Calculated properties

Formula	Symmetry	Case	Functional	Electron effective mass m* [m₀]
gallium aluminum phosphide Ga5AlP6	Cm	uniaxial [010] strain of -3%	PBE+D3	0.33
tin hafnium nitride SnHf2N4	Imma	-	GGA-PBE	0.30